Calculated properties

crystal & space group & case & method & valence band maximum below the vacuum level [eV] \\
\hline
tetragonal SnSi$_{2}$Ge$_{3}$ & I-4m2 & (100) face, 6.1 Å film, hydrogen-capped & RPBE & 4.37 \\